{"compound": "sulvanite-type Cu3TaTe4", "method": "r2SCAN+rVV10", "lowest optical vibration at Γ [cm⁻¹]": 64, "highest vibration at Γ, with the longitudinal shift [cm⁻¹]": 228, "mean frequency of the polar vibrations [cm⁻¹]": 120}
{"compound": "triclinic Gd3CuO6", "space_group": "P-1, No. 2", "method": "r2SCAN+U", "lowest optical vibration at Γ [cm⁻¹]": 73}
{"compound": "LiCa2FeN2", "space_group": "P42/mnm", "method": "DFT-r2SCAN", "lowest optical vibration at Γ [cm⁻¹]": 141}
{"compound": "Sr3VO6", "space_group": "Cmc21", "method": "DFT-r2SCAN", "lowest optical vibration at Γ [cm⁻¹]": 67}
{"compound": "Li5MnF8", "space_group": "Cmmm", "method": "r2SCAN+U", "lowest optical vibration at Γ [cm⁻¹]": 47}
{"compound": "orthorhombic BaZnF4", "space_group": "Cmc2_1, No. 36", "method": "r2SCAN+rVV10", "lowest optical vibration at Γ [cm⁻¹]": 58, "highest vibration at Γ, with the longitudinal shift [cm⁻¹]": 513}
{"compound": "TaBO4", "space_group": "I41/amd", "method": "r2SCAN+rVV10", "lowest optical vibration at Γ [cm⁻¹]": 155, "highest vibration at Γ, with the longitudinal shift [cm⁻¹]": 1172}
{"compound": "monoclinic Y2MnFeO6", "space_group": "P2_1/c, No. 14", "method": "r2SCAN+U", "lowest optical vibration at Γ [cm⁻¹]": 104}
{"compound": "monoclinic Li4Al3Cr3Sb2O16", "space_group": "Cm, No. 8", "method": "r2SCAN+U", "lowest optical vibration at Γ [cm⁻¹]": 126}
{"compound": "monoclinic Cu2SiTe3", "space_group": "Cc, No. 9", "method": "r2SCAN+rVV10", "lowest optical vibration at Γ [cm⁻¹]": 44, "highest vibration at Γ, with the longitudinal shift [cm⁻¹]": 366}
{"compound": "orthorhombic Co2Mn3O8", "space_group": "Pmn2_1, No. 31", "method": "DFT-r2SCAN", "lowest optical vibration at Γ [cm⁻¹]": 71}
{"compound": "spinel MnFe2O4", "space_group": "Fd-3m, No. 227", "method": "r2SCAN+U", "lowest optical vibration at Γ [cm⁻¹]": 128}
{"compound": "tetragonal Ag2MgSnS4", "space_group": "P-42m, No. 111", "method": "r2SCAN+rVV10", "lowest optical vibration at Γ [cm⁻¹]": 25, "highest vibration at Γ, with the longitudinal shift [cm⁻¹]": 376, "largest principal static permittivity": 8.45}
{"compound": "rhombohedral Ba3NiO4", "space_group": "R3c, No. 161", "method": "DFT-r2SCAN", "lowest optical vibration at Γ [cm⁻¹]": 59}
{"compound": "Cu2CdGeSe2S2", "space_group": "C2", "method": "r2SCAN+rVV10", "lowest optical vibration at Γ [cm⁻¹]": 51, "highest vibration at Γ, with the longitudinal shift [cm⁻¹]": 374}
{"compound": "spinel Fe2GeO4", "method": "DFT-r2SCAN", "lowest optical vibration at Γ [cm⁻¹]": 121}